Computed values

With RPBE, we obtain for a (001) slab of monteponite (CdO) (7.1 Å thick layer) a density of states within about 0.2 eV of the Fermi level of 0.066 states/eV per atom. With vdW-DF-cx, we obtain for a (110) slab of RuCoSi2 (ruthenium cobalt silicide) (space group P4/mmm, #123) (4.1 Å thick layer) a density of states within about 0.2 eV of the Fermi level of 0.730 states/eV per atom. With DFT-PBEsol, we obtain for Zr3CN2 (space group Immm) a density of states within about 0.2 eV of the Fermi level of 0.294 states/eV per atom. Calculations on a (11-20) slab of NaMoO2 (sodium molybdenum oxide) (space group R-3m, #166) (4.2 Å thick layer) with DFT-PBEsol yield a density of states within about 0.2 eV of the Fermi level of 0.614 states/eV per atom. With DFT (LDA), we obtain for the bcc W(111) surface (12.9 Å thick layer) a density of states within about 0.2 eV of the Fermi level of 0.616 states/eV per atom. Calculations on the B19 MoPt(001) surface (4.9 Å thick layer) with r2SCAN+rVV10 yield a density of states within about 0.2 eV of the Fermi level of 0.801 states/eV per atom. Calculations on a (110) slab of WMoN (tungsten molybdenum nitride) (space group I4_1md, #109) (6.0 Å thick layer) with DFT-PBE yield a density of states within about 0.2 eV of the Fermi level of 0.814 states/eV per atom. With DFT-PBE, we obtain for the Nb6AsP5(010) surface (space group Imm2, #44) (15.0 Å thick layer) a density of states within about 0.2 eV of the Fermi level of 0.442 states/eV per atom.